Simulation summary

Formula  System  Method  Wiberg bond order from Pt to the ligand's ring N  Lowest Wiberg bond order from Pt to hydroxide  Highest Wiberg bond order from Pt to hydroxide  Wiberg bond order from Pt to water
aqueous [Pt(CH3N5)(OH)4(H2O)]  octahedral, singlet, ligand bound by 1 ring N, protonated at ring N; ligand, in any protonation state: 5-aminotetrazolate  ωB97M-V/SMD//B3LYP-D4 with no outer waters  0.38  0.44  0.61  0.27